Computed values

According to r2SCAN meta-GGA, an O atom (bonded to 1 Ga and 2 Zn; 3.56 Å from the defect) at an O vacancy (charge +2; the missing O was bonded to 2 In and 1 Zn; nearest metals In at 2.0 Å, In at 2.1 Å, Zn at 2.8 Å, Zn at 3.5 Å and Ga at 3.6 Å) in a-InGaZnO₄ (remark: not checked against measurements; a learned potential made the glass; includes a lasting rearrangement of the glass; without the cell's charged background, about 0.2 eV higher per unit of positive charge; with the core hole its sign may differ) has an initial-state O 1s binding-energy shift (relative to its element's mean in the defect-free film) of -0.11 eV and an initial-state O 1s binding-energy shift (relative to the same atom without the defect) of 0.44 eV.